magnesium sesquicarbide (Mg₂C₃) (space group No. 12), uniaxial strain ∥ [001]: +1.2%; DD-RSH-CAM; calculated bandgap 2.56 eV